Q: What does r2SCAN meta-GGA give for Al₂BFe₂La in P4/mmm, No. 123?
A: The La 5d projected DOS at the Fermi level (states/eV per La atom) is 0.69, the La 4f projected DOS at the Fermi level (states/eV per La atom) is 0.039, the Fe 3d projected DOS at the Fermi level (states/eV per Fe atom) is 0.46, the Al 3p projected DOS at the Fermi level (states/eV per Al atom) is 0.17 and the B 2p projected DOS at the Fermi level (states/eV per B atom) is 0.067.